With r2SCAN, we obtain for tetragonal KMn₄P₃ (P4/mmm) a crystal density of 3.68 g cm⁻³, an energy relative to competing phases of -11 meV/atom and a cohesive energy (E_coh) of 3.63 eV atom⁻¹. Calculations on trigonal K₂SnAs₂S₆ (P-3) with r2SCAN+rVV10 yield a crystal density of 3.23 g cm⁻³, an energy relative to competing phases of -30 meV/atom and a cohesive energy (E_coh) of 3.46 eV atom⁻¹. Experimentally, K2SnAs2S6 (phase not stated) has a density of 3.18 g/cm³ (calculated from X-ray cell). Calculations on trigonal CdIBr (P3m1) with r2SCAN+rVV10 yield a crystal density of 5.47 g cm⁻³, an energy relative to competing phases of 16 meV/atom and a cohesive energy (E_coh) of 2.28 eV atom⁻¹. Calculations on NaCl-type TmP with PBE yield a crystal density of 7.64 g cm⁻³ and a DOS at the Fermi level of 0.10 per eV per atom. Experimentally, TmP (Fm-3m) has a density of 7.669 g/cm³ (X-ray). Calculations on cubic Zr₃Ni₄Sb₄ (P-43m) with r2SCAN yield a crystal density of 7.44 g cm⁻³ and a cohesive energy (E_coh) of 4.88 eV atom⁻¹. With r2SCAN+rVV10, we obtain for hexagonal SrZnSi (P6₃/mmc) a crystal density of 4.26 g cm⁻³, an energy relative to competing phases of -57 meV/atom, a cohesive energy (E_coh) of 3.34 eV atom⁻¹ and a DOS at the Fermi level of 0.17 per eV per atom. Measurements on it find a density of 4.13 g/cm³ (Ni2In type, direct density measurement). Calculations on K2NiF4-type K₂FeF₄ with r2SCAN yield a crystal density of 3.13 g cm⁻³, an energy relative to competing phases of 24 meV/atom and a cohesive energy (E_coh) of 4.18 eV atom⁻¹. Calculations on rhombohedral Fe₂Ni₃Pd₃ (R-3m) with r2SCAN yield a crystal density of 9.85 g cm⁻³, a cohesive energy (E_coh) of 4.52 eV atom⁻¹ and a DOS at the Fermi level of 0.624 per eV per atom. Calculations on tetragonal Li₄CoFe₃O₈ (P-4m2) with r2SCAN+U yield a crystal density of 4.49 g cm⁻³ and an energy relative to competing phases of 47 meV/atom. Calculations on orthorhombic BaLu₂F₈ (I222) with PBE yield a crystal density of 7.03 g cm⁻³, an energy relative to competing phases of 63 meV/atom and a cohesive energy (E_coh) of 5.71 eV atom⁻¹. With r2SCAN, we obtain for cubic RhF₆ (Im-3m) a crystal density of 2.78 g cm⁻³, an energy relative to competing phases of 21 meV/atom and a cohesive energy (E_coh) of 2.93 eV atom⁻¹. Experimentally, it has a density of 3.1 g/cm³ (cubic, 298 K). Calculations on Cr2SnO6 (P42/mnm) with r2SCAN yield a crystal density of 5.71 g cm⁻³, an energy relative to competing phases of 74 meV/atom, a cohesive energy (E_coh) of 5.04 eV atom⁻¹ and a DOS at the Fermi level of 0.10 per eV per atom. With r2SCAN, we obtain for monoclinic Hf₂VN₃ (C2/m) a crystal density of 11.31 g cm⁻³, a cohesive energy (E_coh) of 7.00 eV atom⁻¹ and a DOS at the Fermi level of 0.12 per eV per atom. Calculations on LuHfTaO6 (Pc) with r2SCAN yield a crystal density of 9.94 g cm⁻³, an energy relative to competing phases of 32 meV/atom and a cohesive energy (E_coh) of 7.55 eV atom⁻¹. With r2SCAN+U, we obtain for orthorhombic Mn₃O₄ (Pbam) a crystal density of 5.29 g cm⁻³. When Mn3O4 (hausmannite, I41/amd) is measured, the density is 4.7 g/cm³ (printed as specific gravity). With r2SCAN+D4, we obtain for rhombohedral PH₃Cl₂ (R3m) a crystal density of 1.77 g cm⁻³ and an energy relative to competing phases of 10 meV/atom. Calculations on tetragonal Ta₃Mo₂CN₂ (I4/mmm) with PBE yield a crystal density of 13.15 g cm⁻³, an energy relative to competing phases of 44 meV/atom, a cohesive energy (E_coh) of 7.61 eV atom⁻¹ and a DOS at the Fermi level of 0.32 per eV per atom. Calculations on trigonal InHfSe₃ (P-3m1) with r2SCAN+rVV10 yield a crystal density of 6.58 g cm⁻³, an energy relative to competing phases of 24 meV/atom and a cohesive energy (E_coh) of 4.65 eV atom⁻¹. With r2SCAN+U, we obtain for tetragonal BaMnAsF (P4/nmm) a crystal density of 5.31 g cm⁻³. With PBE, we obtain for cubic Ti₃Pb (Pm-3m) a crystal density of 7.78 g cm⁻³, an energy relative to competing phases of 39 meV/atom, a cohesive energy (E_coh) of 4.72 eV atom⁻¹ and a DOS at the Fermi level of 1.38 per eV per atom. With r2SCAN, we obtain for tetragonal Mg₃SnP₂Te₂ (P-4m2) a crystal density of 3.65 g cm⁻³, an energy relative to competing phases of 45 meV/atom and a cohesive energy (E_coh) of 3.16 eV atom⁻¹. Calculations on triclinic CuBrCl₈ (P1) with PBE yield a crystal density of 1.83 g cm⁻³, an energy relative to competing phases of 64 meV/atom and a cohesive energy (E_coh) of 1.76 eV atom⁻¹. With r2SCAN, we obtain for tetragonal Ba₂Cu₂MnO₂Se₂ (I4/mmm) a crystal density of 6.37 g cm⁻³, an energy relative to competing phases of 115 meV/atom and a cohesive energy (E_coh) of 4.53 eV atom⁻¹. With r2SCAN, we obtain for tetragonal RaGe₂ (I4₁/amd) a crystal density of 6.78 g cm⁻³, an energy relative to competing phases of 100 meV/atom, a cohesive energy (E_coh) of 3.52 eV atom⁻¹ and a DOS at the Fermi level of 0.35 per eV per atom. Calculations on K2PdBi2 (Cmcm) with r2SCAN yield a crystal density of 5.82 g cm⁻³, an energy relative to competing phases of -17 meV/atom and a cohesive energy (E_coh) of 2.55 eV atom⁻¹. With r2SCAN, we obtain for trigonal Fe₃Cr₅S₁₂ (P3) a crystal density of 3.87 g cm⁻³, an energy relative to competing phases of 45 meV/atom and a cohesive energy (E_coh) of 4.16 eV atom⁻¹. With PBE, we obtain for Heusler Ni2MnSn (Fm-3m) a crystal density of 8.69 g cm⁻³, an energy relative to competing phases of 52 meV/atom, a cohesive energy (E_coh) of 4.29 eV atom⁻¹ and a DOS at the Fermi level of 0.63 per eV per atom. Calculations on rhombohedral Li₃Ni₃CoO₈ (R-3m) with r2SCAN yield a crystal density of 4.89 g cm⁻³, an energy relative to competing phases of 50 meV/atom, a cohesive energy (E_coh) of 4.54 eV atom⁻¹ and a DOS at the Fermi level of 0.28 per eV per atom. With PBE, we obtain for KAuTe (P63/mmc) a crystal density of 6.13 g cm⁻³, a cohesive energy (E_coh) of 2.79 eV atom⁻¹ and a DOS at the Fermi level of 0.03 per eV per atom. With r2SCAN, we obtain for tetragonal Ba₂YAuO₄ (P4/mmm) a crystal density of 6.47 g cm⁻³. With r2SCAN, we obtain for hexagonal MgHfSn (P6₃/mmc) a crystal density of 8.43 g cm⁻³, a cohesive energy (E_coh) of 3.92 eV atom⁻¹ and a DOS at the Fermi level of 0.56 per eV per atom. Calculations on tetragonal HfFe₄Si₂ (P4₂/mnm) with PBE yield a crystal density of 8.54 g cm⁻³, an energy relative to competing phases of 15 meV/atom, a cohesive energy (E_coh) of 5.52 eV atom⁻¹ and a DOS at the Fermi level of 0.48 per eV per atom.